Calculated properties

According to r2SCAN+rVV10, the band of the W-O stretch of O bonded to W (mixed with the bend of OH bonded to two Hf; one mode per cell) at the reacting site after the step O-H* + WF6 → O-WF5* + HF on (-111) facet of monoclinic HfO2 hydroxylated to 2.3 terminal and 2.3 bridging OH sites per nm² (cell area 1.3 nm²) (remark: not checked against measurements; the product may have lower forms) has a surface-normal component of the infrared intensity per cell of 1.1 km/mol.
At the GGA-PBEsol level, the band of the skeletal bend at Sn bonded to two F and four O (mixed with the symmetric Sn-F stretch of F bonded to two Sn; 2 modes per cell) on fluorinated rutile SnO2(110), with 4.7 terminal F and 4.7 bridging F per nm² (cell area 1.3 nm²) (remark: not checked against measurements; rough, from few k-points) shows a per-cell infrared absorption intensity summed over x and y in the surface plane of 0.1 km/mol.